## P63/mcm Nb5N6(0001) on Pnnm InS(010)
r2SCAN+rVV10 results
shortest distance across: 2.37 Å
interface dipole: -2.76 eV

## orthorhombic AgCu₂PS₄(010)/monoclinic GdTaO₄(111̄) junction
r2SCAN+rVV10 results
work of separation: 0.57 J/m²
shortest distance across: 2.10 Å
interface dipole: 0.40 eV

## MoₓW₁₋ₓTe₂ (x = 0.25)/WSeS van der Waals heterostructure
r2SCAN+rVV10 results
binding energy: 17.59 meV/Å²
spacing: 3.632 Å
interface dipole: -0.095 eV

## Cr(110) on AlN(10−10) (wurtzite structure)
r2SCAN+rVV10 with HSE06 band edges results
electron barrier: 2.91 eV

## P63/mmc PtSb(10-11) on P42/mnm MgF2(110)
r2SCAN+rVV10 results
remark: this method failed a lab check: work of separation
work of separation: 0.53 J/m²

## SnS/BiITe van der Waals heterostructure
r2SCAN+rVV10 results
binding energy: 16.18 meV/Å²
spacing: 3.414 Å
interface dipole: -0.012 eV

## TiO₂(112) (I4₁/amd) contacted by monoclinic Ta₂Te₃(201̄)
r2SCAN+rVV10 with HSE06 band edges results
remark: this method failed a lab check: a barrier's change between two metals on one substrate
electron barrier: 0.33 eV
hole barrier: 3.26 eV

## cubic NiSi₂(111)/rhombohedral InGaZnO₄(112̄0) junction
r2SCAN+rVV10 results
shortest distance across: 1.68 Å
interface dipole: 0.57 eV

## orthorhombic AlInN₂(100) [wurtzite (11-20)]/monoclinic Gd₃BiO₃(100) interface
r2SCAN+rVV10 with HSE06 band edges results
remark: 4f levels left out
valence offset (film less substrate): -3.12 eV
conduction offset (film less substrate): -1.22 eV

## Cr(110) on a C-terminated Ti₃AlC(111) substrate
r2SCAN+rVV10 results
work of separation: 4.77 J/m²
work of adhesion (at most twice the metal's surface energy): 4.77 J/m²
contact angle: 59 degrees
spacing: 1.18 Å

## orthorhombic Cd₂GeAs₄(001)/rhombohedral SrCeN₂(101̄4) junction
r2SCAN+rVV10 results
work of separation: 0.70 J/m²
shortest distance across: 1.88 Å
interface dipole: 2.48 eV

## Pd₃Ni gate on a-HfO₂
DFT (r2SCAN) results
remark: a learned potential made the glass
work function of the parted electrode: 4.814 eV
unrelaxed work of separation: 1.513 J/m²

## ScZn on Si(111)
DFT (r2SCAN) results
interface energy: 0.03 J/m²

## single-layer WS₂ covered by a-BO₀.₆N₀.₆
dielectric-dependent PBE0 results
remark: a learned potential made the glass; this method failed its lab check
calculated insulator gap: 6.899 eV

## tetragonal CdZnTe₂(112) [zincblende (110)]/cubic CdSe(110) junction, coincidence cell 2
r2SCAN+rVV10 results
work of separation: 0.88 J/m²
shortest distance across: 2.45 Å
interface dipole: 0.01 eV

## GaN covered by a-P₀.₆Ta₀.₄O₂.₅
dielectric-dependent PBE0 results
remark: a learned potential made the glass
calculated insulator gap: 6.663 eV

## trigonal La₂O₃(0001) contacted by trigonal Ta₂C(0001)
r2SCAN+rVV10 with HSE06 band edges results
remark: this method failed a lab check: a barrier's change between two metals on one substrate
electron barrier: 0.73 eV
hole barrier: 4.54 eV

## rhombohedral YOF(0001)/monoclinic ScAl₃N₄(010) [wurtzite (11-20)] interface
r2SCAN+rVV10 with HSE06 band edges results
valence offset (film less substrate): -2.38 eV
conduction offset (film less substrate): -0.76 eV

## interface of BaSnO₃ with BaSnₓTi₁₋ₓO₃ (x = 0.75) on a (001) BaSnO₃ substrate
a dielectric-dependent hybrid with spin–orbit coupling results
hole barrier from the first layer into the second: -0.181 eV
calculated first layer's gap: 3.031 eV
calculated second layer's gap: 4.171 eV

## Cm InGa3N4(010) [wurtzite (11-20)] on Fm-3m Mg2Si(111)
r2SCAN+rVV10 with HSE06 band edges results
valence offset (film less substrate): -1.64 eV
conduction offset (film less substrate): 0.01 eV

## Sc deposited on AlN(101̄0)
r2SCAN with HSE06 band edges results
remark: this method failed its lab check
electron barrier: 2.19 eV
hole barrier: 3.42 eV

## Eu deposited on AlN(0001)
DFT (r2SCAN) results
interface energy: 1.14 J/m²

## triclinic In₄Sn₃O₁₂(001)/orthorhombic BaBr₂(001) junction
r2SCAN+rVV10 results
work of separation: 0.82 J/m²
shortest distance across: 2.59 Å
interface dipole: 0.90 eV

## SrSi on Ge(001)
r2SCAN with HSE06 band edges results
electron barrier: 0.48 eV
hole barrier: 0.17 eV

## orthorhombic Cu₂ZnSiS₄(010)/tetragonal AuI(001) junction
r2SCAN+rVV10 results
work of separation: 0.22 J/m²
shortest distance across: 3.45 Å
interface dipole: 0.10 eV

## PdGe deposited on Cd₂SeTe(001)
DFT (r2SCAN) results
interface energy: 0.60 J/m²

## crystalline Ti₃Al gate on a-HfO₂, with 2 interfacial O atoms per nm²
r2SCAN with HSE06 band edges results
remark: a learned potential made the glass; doubtful
hole barrier: 4.207 eV

## P4mm PbTiO3(100) on P63mc MgTe(11-20)
r2SCAN+rVV10 with HSE06 band edges results
valence offset (film less substrate): -1.94 eV
conduction offset (film less substrate): -2.20 eV

## rhombohedral Al₄C₃(0001)/TiO₂(110) (P4₂/mnm) interface
r2SCAN+rVV10 with HSE06 band edges results
valence offset (film less substrate): 2.51 eV
conduction offset (film less substrate): 1.28 eV

## interface of β-(AlₓGa₁₋ₓ)₂O₃ (x = 0.75) with β-AlInₓGa₁₋ₓO₃ (x = 0.25) on a (001) β-Al₀.₇₅Ga₁.₂₅O₃ substrate
a dielectric-dependent hybrid with spin–orbit coupling results
remark: this method failed a lab check: barrier for holes
hole barrier from the first layer into the second: -0.194 eV

## Pm-3m Ti3AlN(100) on I-42m Cu2ZnSiTe4(001)
r2SCAN+rVV10 with HSE06 band edges results
remark: this method failed a lab check: a barrier's change between two metals on one substrate
electron barrier: 0.41 eV
hole barrier: 0.46 eV

## F-43m CdSe(110) on Fm-3m PbSe(110)
r2SCAN+rVV10 results
work of separation: 0.79 J/m²
shortest distance across: 2.68 Å
interface dipole: 0.47 eV